formula	space group	case	method	calculated minimum direct energy gap [eV]
rhombohedral HfS2	#166	at 1.5 GPa	r2SCAN	2.291
rhombohedral Al5AsPSb3	#160	-	r2SCAN+D4	0.778
InAlSb2	R3m	-	HSEsol	0.954
tetragonal BrCl5Cs2Po	#107	(100) plane strained biaxially by +2%	TASK	4.352